Cu<sub>2</sub>HgSiSeS<sub>2</sub>Te (space group Cm) / HSE / energy of formation -0.4 eV/atom
CsEuTe<sub>2</sub> (space group P6<sub>3</sub>/mmc) / r²SCAN / energy of formation -1.5 eV/atom
MnFe<sub>2</sub>Pt<sub>2</sub>Co<sub>5</sub> (space group P4mm) / optB88-vdW (remark: doubtful: it includes the strain energy of another functional's geometry) / energy of formation 0.0 eV/atom
AuCuNiSn (space group Ama2) / GGA-PBEsol / energy of formation -0.1 eV/atom
Ag<sub>2</sub>CuRu<sub>2</sub> (space group I4/mmm) / DFT-LDA (remark: doubtful: it includes the strain energy of another functional's geometry) / energy of formation 0.3 eV/atom
TiTaNb2W4 (space group C2/m) / GGA-PBEsol / energy of formation 0.0 eV/atom
Y<sub>3</sub>Co<sub>3</sub>Sn (space group Cmcm) / HSE (remark: doubtful: it includes the strain energy of another functional's geometry) / energy of formation -0.3 eV/atom
NiPd<sub>3</sub>Ge<sub>4</sub> (space group Pm) / SevenNet-l3i5 (machine-learned potential) / energy of formation -0.4 eV/atom